LDA gives InGaN2 (R3m) (+3.6% uniaxial strain along [0001], other dimensions held) an energy relative to the unstrained cell of 17.13 meV/atom and a uniaxial stress, positive in tension of 11.23 GPa. MACE-MPA-0 (machine-learned potential) predicts that In (I4/mmm, tetragonal) (under uniaxial strain of +2.4% in the [100] direction) (remark: doubtful) has an energy relative to the unstrained cell of 0.376 meV/atom and a uniaxial stress, positive in tension of 0.191 GPa. PBEsol+SOC predicts that AlSb (under uniaxial strain of +1.5% in the [001] direction) has an energy relative to the unstrained cell of 1.095 meV/atom and a uniaxial stress, positive in tension of 0.823 GPa. PET-MAD-S 1.6 (machine-learned potential) predicts that Ga₂AlAs₃ (I4̄m2, tetragonal) (under uniaxial strain of +0.75% in the [100] direction) has an energy relative to the unstrained cell of 0.434 meV/atom and a uniaxial stress, positive in tension of 0.792 GPa. MACE-MPA-0 (machine-learned potential) gives α-GeTe ((0001) plane strained biaxially by -1.6%) an energy relative to the unstrained cell of 3.032 meV/atom and a mean in-plane stress, positive in tension of -1.044 GPa. PET-OMat-S+D3(BJ) (machine-learned potential) gives half-Heusler LiZnAs ((001) plane strained biaxially by -3%) an energy relative to the unstrained cell of 12.45 meV/atom and a mean in-plane stress, positive in tension of -4.170 GPa. PBE+D3(BJ) predicts that rutile SnO₂ ((001) plane strained biaxially by +4.5%) has an energy relative to the unstrained cell of 37.87 meV/atom and a mean in-plane stress, positive in tension of 10.17 GPa. PET-MAD-S 1.6 (machine-learned potential) gives C (Fd-3m) (+1% biaxial strain in the (001) plane) an energy relative to the unstrained cell of 3.605 meV/atom and a mean in-plane stress, positive in tension of 10.32 GPa. MACE-MPA-0 (machine-learned potential) predicts that ordered ZnS₀.₅Se₀.₅ (P3m1, trigonal) ((0001) plane strained biaxially by -0.5%) has an energy relative to the unstrained cell of 0.454 meV/atom and a mean in-plane stress, positive in tension of -0.666 GPa. PBEsol+SOC gives AlBPSb (P3m1, trigonal) (under uniaxial strain of +2.4% in the [0001] direction) an energy relative to the unstrained cell of 7.082 meV/atom and a uniaxial stress, positive in tension of 4.842 GPa. PET-OMAD-S (machine-learned potential) predicts that ordered Cd₀.₅Zn₀.₅Se (P4̄m2, tetragonal) (under uniaxial strain of -3% in the [001] direction) has an energy relative to the unstrained cell of 2.446 meV/atom and a uniaxial stress, positive in tension of -0.982 GPa. PBEsol+D3(BJ) predicts that ordered AlP₀.₅Sb₀.₅ (P4̄m2, tetragonal) (under uniaxial strain of -1.2% in the [110] direction) has an energy relative to the unstrained cell of 0.722 meV/atom and a uniaxial stress, positive in tension of -0.765 GPa.